| Formula | Symmetry | Method | Atomic volume [Å^3/atom] |
|---|---|---|---|
| trigonal Mn4GeSe2 | P-3m1 | DFT-r2SCAN | 22.1 |
| monoclinic ZnSn2Sb2 | C2/m | r2SCAN+rVV10 | 32.0 |